Simulation summary

Compound & Case & Theory & Remark & Result \\
\hline
hydroxylated m-HfO₂(1̄11) with terminal and bridging OH coverages of 2.3 and 2.3 nm⁻² & surface O atom (bonded to 3 Hf, and to Mo of the adsorbate; 1.1 Å below the adsorbate-free surface's top heavy atom) beside intact adsorbed MoF6, coverage 0.76 per nm² & r2SCAN on r2SCAN+rVV10 geometries & partly dissociated, with a bond stretched by over 18% & ground-state QTAIM charge of O -1.18 e; final-state Bader charge of O, including the core-hole charge -0.77 e \\
F-covered SiO₂(0001) (α-quartz, 9.7 F/nm²) & etch step (*O)SiF3 + CF2(g) → SiF3-CF2-*O (CF2 inserting into the Si-O back bond; once the site has reacted with 1 HF), 1.44 nm² cell & HSE06-D3(BJ)//r2SCAN+rVV10 with a CCSD(T) cluster correction & not checked against measurements & energy of adsorption before reaction (negative = favourable) -0.18 eV; ΔE (separated reactants → product) -0.19 eV \\
amorphous Al₂O₃ bearing 7.2 OH groups per square nanometer & S atom (in a molecule with no bond to the surface; bonded to H and C) of intact adsorbed PhSH, coverage 0.90 per nm² & r2SCAN on r2SCAN+rVV10 geometries & one small patch, and a learned potential made the glass; the surface is metastable, as it has a lower form & ground-state QTAIM charge of S 0.04 e; final-state Bader charge of S, including the core-hole charge -0.07 e; adsorbate's uptake of Bader electrons in response to core ionisation (overstates the charge transfer) 0.11 \\
amorphous phase of InGaZnO₄ (3 K/ps quench) & O atom (bonded to 4 In; 3.68 Å from the defect) at interstitial H (charge -1; as H on metal; nearest metals Zn at 1.6 Å, Zn at 1.7 Å, Ga at 2.7 Å, In at 2.9 Å and In at 3.3 Å) & HSE06 on r2SCAN geometries & such values missed their lab check; a learned potential made the glass; usually not the lowest form at this charge & ¹⁷O NMR quadrupolar coupling parameter C_Q 3.10 MHz \\
clean Ru(0001) & Ti atom (in C6H18N3Ti; bonded to 3 N, and to 3 Ru of the surface) of the adsorbed product of the step Ti(NMe2)4 → Ti(NMe2)3* + NMe2*, coverage 0.99 per nm² & r2SCAN ΔSCF on r2SCAN+rVV10 geometries & not checked against measurements; the product may have lower forms; less sure for a transition metal in a compound & core-level Ti 2p3/2 binding-energy shift (relative to Ti bonded to 4 N in gaseous Ti(NMe2)4, after adding the adsorbate-free surface's work function) -0.93 eV; initial-state part of the Ti 2p3/2 shift (relative to Ti bonded to 4 N in gaseous Ti(NMe2)4, after adding the adsorbate-free surface's work function) 1.84 eV; final-state (screening) part of the Ti 2p3/2 shift (relative to Ti bonded to 4 N in gaseous Ti(NMe2)4, after adding the adsorbate-free surface's work function) -2.77 eV \\
clean Cu(111) & reaction Hf(NMe2)4 → C8H23HfN4* + H* (by C-H scission; Hf(NMe2)4 = tetrakis(dimethylamido)hafnium) at a full inhibitor layer of pyrrole (bound by pyrrole → C4H4N* + ½ H2; 4.0 per nm²), less one molecule per cell,, 1.48 nm² cell, gas at 10 Pa & transition-state theory on optB88-vdW//r2SCAN+rVV10 & not checked against measurements; with estimated vibrations & Arrhenius activation energy of the reaction from the adsorbed state at 250 °C 0.85 eV; log10 of the surface reaction rate constant relative to the adsorbed state, k in s⁻¹, T = 250 °C 4.9; log10 of the backward rate constant (s⁻¹) at 250 °C 9.4; base-10 logarithm of the reactive sticking coefficient, 250 °C -5.3 \\
freestanding ZrO₂ membrane with (100) faces and 6 cation layers, derived from the polar oIII polymorph (Pca2_1) & polar axis c, bare & HSE06 on r2SCAN+rVV10 geometries & not checked against measurements; the k-mesh can miss a band edge & electron affinity from the bulk CBM, averaged over both surfaces 3.03 eV \\
bare Mo(110) & ordered monolayer of the carboxylic acid C5H10O2 (R-COOH → RCOO* + ½ H2, R = butyl), 4.77 molecules per nm², 1 per cell & BEEF-vdW on rev-vdW-DF2 geometries & not checked against measurements & substrate workfunction (WF) before SAM deposition 4.79 eV \\
Si(100)-(2×1), with one H on each dimer atom & reaction Si-H* + MoCl5 → Si-Cl* + MoHCl4 (ligand's swap with surface hydrogen), 1.18 nm² cell & transition-state theory on HSE06-D3(BJ)//r2SCAN+rVV10 & not checked against measurements & base-10 logarithm of the rate constant (s⁻¹) at 400 °C, with the adsorbed state as the initial state 7.0 \\
benzaldehyde adsorbed on bare α-MoO3(010) & coverage 0.77 per nm², intact & HSE06-D3//r2SCAN+rVV10 & - & electronic adsorption energy ΔE_ads, exothermic negative -0.43 eV \\